DFT results

| Compound | Symmetry | System | Theory | Remark | ¹⁷O HFC principal value Aii (lowest in magnitude) [MHz] | ¹⁷O HFC principal value Aii (second largest in magnitude) [MHz] | ¹⁷O A-tensor eigenvalue of largest magnitude [MHz] | Core-polarization contribution to the ¹⁷O isotropic hyperfine coupling constant [MHz] |
|---|---|---|---|---|---|---|---|---|
| quartz (SiO2) | P3_221, trigonal | F substituting for O next to F substituting for O, charge +1, spin 1/2, about C1 symmetry, nucleus: O with 2 Si at 1.59 to 1.63 Å, 1.59 Å from the atom with the most spin, the lower in isotropic coupling's size of 2 such | HSE06 hybrid DFT | this charge is never the stable one | -30.4 | -31.0 | -54.5 | 5.62 |
| alpha-Al2O3 | - | P substituting for Al, charge -1, spin 1/2, about C3 symmetry, nucleus: O with 3 Al at 1.84 to 1.94 Å and 1 P at 1.88 Å, 1.88 Å from the atom with the most spin, mean of 3 alike | HSE06 hybrid DFT | - | 9.17 | -10.2 | 10.7 | 4.11 |
| monoclinic HfO2 | P2_1/c, monoclinic | N substituting for O next to N substituting for O, charge +1, spin 1/2, on the O site with 3 Hf at a mean 2.08 Å and the O site with 3 Hf at a mean 2.08 Å, about C1 symmetry, nucleus: O with 3 Hf at 2.05 to 2.11 Å, 2.72 Å from the atom with the most spin | HSE06 hybrid DFT | - | -3.32 | -3.36 | -13.3 | 2.53 |
| ordered Hf0.5Zr0.5O2 | Pc, monoclinic | N substituting for O, polar orthorhombic phase, Hf and Zr in alternate (001) planes, charge +2, spin 1/2, on the O site with 2 Hf and 1 Zr at a mean 2.11 Å, about C1 symmetry, nucleus: O with 2 Hf at 2.12 to 2.28 Å and 2 Zr at 2.16 to 2.20 Å, 2.52 Å from the atom with the most spin | HSE06 hybrid DFT | - | -2.84 | -2.93 | -10.3 | 1.68 |
| monoclinic Ga2O3 | - | O interstitial, charge +1, spin 1/2, about C1 symmetry, nucleus: O with 1 O at 1.31 Å and 1 Ga at 2.00 Å, part of the defect and with the most spin | HSE06 hybrid DFT | - | 43.2 | 46.7 | -231 | 76.1 |
| InGaZnO4 | P2/m, monoclinic | Mn substituting for Ga, Ga and Zn ordered in rows, charge 0, spin 2, about Cs symmetry, nucleus: O with 2 Zn at 1.96 Å, 1 Mn at 1.97 Å and 1 Ga at 2.08 Å, 1.97 Å from the atom with the most spin | HSE06 hybrid DFT | - | -6.35 | -8.86 | -9.68 | 1.72 |